First-principles data

r2SCAN gives CuTa4Te4Se4 (F-43m) an ε″ (interband, 0.5 eV) of 11, an ε″ (interband, 0.75 eV) of 22, an ε″ (interband, 1 eV) of 23, an ε″ (interband, 1.25 eV) of 12, an ε″ (interband, 1.5 eV) of 2.6 and an ε″ (interband, 2 eV) of 6.7.
r2SCAN predicts that AgGa3Sn (P2_1/m) has an ε″ (interband, 3 eV) of 10 and an ε″ (interband, 5 eV) of 4.4.
r2SCAN gives La2Cu4Ge3As (P4mm) an ε″ (interband, 0.5 eV) of 49, an ε″ (interband, 0.75 eV) of 49, an ε″ (interband, 1 eV) of 39, an ε″ (interband, 1.25 eV) of 27, an ε″ (interband, 1.5 eV) of 19 and an ε″ (interband, 2 eV) of 17.
r2SCAN predicts that FeCo2Ni (Cmme) has an ε″ (interband, 0.5 eV) of 51, an ε″ (interband, 0.75 eV) of 34, an ε″ (interband, 1 eV) of 28, an ε″ (interband, 1.25 eV) of 27, an ε″ (interband, 1.5 eV) of 26 and an ε″ (interband, 2 eV) of 24.
r2SCAN gives Yb2MgSi2 (P4/mbm) an ε″ (interband, 0.5 eV) of 57, an ε″ (interband, 0.75 eV) of 31, an ε″ (interband, 1 eV) of 18, an ε″ (interband, 1.25 eV) of 12, an ε″ (interband, 1.5 eV) of 12 and an ε″ (interband, 2 eV) of 12.
r2SCAN predicts that SrZn2Ga2 (I4/mmm) has an ε″ (interband, 3 eV) of 16 and an ε″ (interband, 5 eV) of 5.1.
r2SCAN predicts that Rb3Pa2H2O5 (I4/mmm) has an ε″ (interband, 3 eV) of 0.03 and an ε″ (interband, 5 eV) of 2.9.
r²SCAN+rVV10 predicts that Sr3Ag2As4 (C2/m) has an ε″ (interband, 0.5 eV) of 38, an ε″ (interband, 0.75 eV) of 22, an ε″ (interband, 1 eV) of 13, an ε″ (interband, 1.25 eV) of 11, an ε″ (interband, 1.5 eV) of 9.2 and an ε″ (interband, 2 eV) of 8.9.
r2SCAN gives MgFeRh2 (P4/mmm) an ε″ (interband, 3 eV) of 15 and an ε″ (interband, 5 eV) of 5.5.
r2SCAN gives CaSc3 (P-6m2) an ε″ (interband, 3 eV) of 6.2 and an ε″ (interband, 5 eV) of 2.9.
r2SCAN gives TiNiCuZn (F-43m) an ε″ (interband, 3 eV) of 14 and an ε″ (interband, 5 eV) of 6.2.
r2SCAN predicts that Ta2Pt9Ag (P4/mmm) has an ε″ (interband, 3 eV) of 23 and an ε″ (interband, 5 eV) of 7.8.
r2SCAN predicts that Y4MgGa12 (Im-3m) has an ε″ (interband, 3 eV) of 16 and an ε″ (interband, 5 eV) of 6.5.
r2SCAN gives PbTh2N2 (I4/mmm) an ε″ (interband, 0.5 eV) of 82, an ε″ (interband, 0.75 eV) of 19, an ε″ (interband, 1 eV) of 5.8, an ε″ (interband, 1.25 eV) of 2.6, an ε″ (interband, 1.5 eV) of 2.0 and an ε″ (interband, 2 eV) of 1.1.
r2SCAN predicts that Ca2Pd4Ga3Si (P-4m2) has an ε″ (interband, 3 eV) of 5.2 and an ε″ (interband, 5 eV) of 6.2.
r²SCAN+rVV10 gives Ba2Pt3AuSb4 (P-4m2) an ε″ (interband, 0.5 eV) of 44, an ε″ (interband, 0.75 eV) of 30, an ε″ (interband, 1 eV) of 25, an ε″ (interband, 1.25 eV) of 22, an ε″ (interband, 1.5 eV) of 16 and an ε″ (interband, 2 eV) of 12.
r2SCAN gives Nb2RuIr5 (Pbam) an ε″ (interband, 3 eV) of 40 and an ε″ (interband, 5 eV) of 13.
r²SCAN+rVV10 gives Ba2Pd4Bi3Sb (P-4m2) an ε″ (interband, 0.5 eV) of 78, an ε″ (interband, 0.75 eV) of 35, an ε″ (interband, 1 eV) of 31, an ε″ (interband, 1.25 eV) of 19, an ε″ (interband, 1.5 eV) of 12 and an ε″ (interband, 2 eV) of 7.9.
r2SCAN gives V4AlC2P (P-6m2) an ε″ (interband, 0.5 eV) of 39, an ε″ (interband, 0.75 eV) of 31, an ε″ (interband, 1 eV) of 25, an ε″ (interband, 1.25 eV) of 32, an ε″ (interband, 1.5 eV) of 32 and an ε″ (interband, 2 eV) of 20.
r2SCAN predicts that La6In5Al (Immm) has an ε″ (interband, 3 eV) of 9.7 and an ε″ (interband, 5 eV) of 5.1.
r2SCAN gives C11b Hf2Cu an ε″ (interband, 0.5 eV) of 62, an ε″ (interband, 0.75 eV) of 43, an ε″ (interband, 1 eV) of 39, an ε″ (interband, 1.25 eV) of 30, an ε″ (interband, 1.5 eV) of 25 and an ε″ (interband, 2 eV) of 18.
r2SCAN gives Sr2Rh3AgSn4 (P-4m2) an ε″ (interband, 3 eV) of 6.3 and an ε″ (interband, 5 eV) of 6.0.
r2SCAN predicts that TiVSb (I4/mmm) has an ε″ (interband, 0.5 eV) of 49, an ε″ (interband, 0.75 eV) of 40, an ε″ (interband, 1 eV) of 35, an ε″ (interband, 1.25 eV) of 30, an ε″ (interband, 1.5 eV) of 23 and an ε″ (interband, 2 eV) of 17.
r2SCAN gives BaAg2Al3 (C2/m) an ε″ (interband, 3 eV) of 12 and an ε″ (interband, 5 eV) of 3.1.